First-principles data

When gaseous Ag(hfac)(NCMe) (NCMe: acetonitrile, hfac: hexafluoroacetylacetonato) is calculated with PBE0-D3(BJ), the Ag-O distance (centre to ligand) is 2.232 Å, the Ag-N distance (centre to ligand) is 2.097 Å, the intrinsic atomic orbital charge on the central Ag is 0.72 e and the Bader charge on the central Ag is 0.72 e.
We ran ωB97X-D3(BJ) on gaseous AgO (name: silver monoxide) and found that its Ag-O distance is 2.008 Å.